Calculations on the point defect V_Ni^{0} in Mn-Ni-Zn compound MnNi2Zn (space group Fm-3m) (32-atom cell, from the pure elements) with PBEsol yield a formation energy of 1.08 eV. With HSE06+D3(BJ), we obtain for the point defect Te_Cl (site 6 of 6) in AlICl6 (space group P2_1) (1 in 24) a calculated widest gap near the Fermi level of 1.760 eV, a calculated gap between filled and empty levels of 1.760 eV, a net spin moment of the cell of 1 μB and a largest spin moment on one atom of 0.508 μB.